Simulation summary

binary-encounter-Bethe (BEB) theory on Hartree-Fock orbitals with an ωB97M-V threshold gives gaseous SnFI2 (name: fluorodiiodotin) (remark: not checked against measurements) a Maxwellian electron-impact ionization rate coefficient at T_e = 2 eV of 6e-16 m³/s, a Maxwellian electron-impact ionization rate coefficient at T_e = 3 eV of 4.6e-15 m³/s, a Maxwellian electron-impact ionization rate coefficient at T_e = 5 eV of 2.6e-14 m³/s and a Maxwellian electron-impact ionization rate coefficient at T_e = 10 eV of 1.2e-13 m³/s. HISS gives N on O's site in amorphous In-Ga-Zn oxide (In:Ga:Zn = 1:1:4) (at an O site originally bonded to Zn at 1.90 Å, Zn at 1.91 Å, In at 2.07 Å) (remark: a learned potential made the glass; not checked against measurements, and a related check on crystals missed; a single hole may be bound too weakly; one site in one model; may include the glass's own relaxation; includes a lasting rearrangement of the glass) an E_c − ε(+/0) of 1.79 eV and an ε(+/0) − E_v of 1.52 eV. scalar-relativistic Hartree-Fock predicts that an isolated pair of neutral Se and In atoms (lowest electronic state found, spin-unrestricted) (remark: the basis may hold a barely bound electron too tightly; unlike r2SCAN's) has a net unpaired electron count at an internuclear distance of 0.4 Å of 3. LAK on r2SCAN geometries predicts that an O atom (bonded to 4 In; 2.62 Å from the defect) at an O vacancy (charge 0; the missing O was bonded to 4 In; nearest metals In at 1.5 Å, In at 2.1 Å, In at 2.2 Å, In at 2.6 Å and Zn at 3.7 Å) in a-InGaZnO (In:Ga:Zn = 5:1:6) (remark: such values missed their lab check; a learned potential made the glass) has a ¹⁷O quadrupolar coupling constant C_Q of 2.65 MHz. CCSD(T)//PBE0-D3(BJ) gives the gas-phase reaction Ni(acac)2 → Ni(acac)(CH3) + CH3C(O)CHCO (acac: acetylacetonate) (remark: not checked against measurements; a ground state's spin is unsure; the program warned about an electronic state) a reaction enthalpy Δ_rH at T = 298 K of 302.3 kJ mol⁻¹. r2SCAN+rVV10 gives an undercoordinated O with one Hf neighbor near the interface of amorphous HfO2 on monolayer WSe2 (1.2 Å into the amorphous HfO2 from interface 1, total charge 0, reaction: O-H + H′2 → O-H′ + HH′) (remark: one path at one site in one model; more than one step, with one saddle converged; not checked against measurements) an E_a (forward) of 0.75 eV and an E_TS − E_FS of 0.75 eV. r2SCAN+rVV10 predicts that the reaction Si-CH3 + H2O → Si-OH + CH4 of one molecule with one Si-CH3 bond in porous organosilicate glass (SiCOH) with two methyl groups to three Si (modelled as Si27C18O45H54) (at one 1.84 Å bond picked as typical, with the attacked Si bonded to 3 O and 1 C, and the leaving C to 3 H and 1 Si at angles of 111°, 111° and 111° to the bond) (remark: not checked against measurements; the glass is a bond-switching model) has an energy of the pre-reaction complex relative to the gas-phase molecule and the bare glass of -0.46 eV. ωB97M-V//ωB97X-D3(BJ) gives the gas-phase dissociation HfH3(SH)⁺ (rearranged) → HfH3⁺ + SH (remark: not checked against measurements) a reaction energy for dissociation at 0 K of 2.73 eV.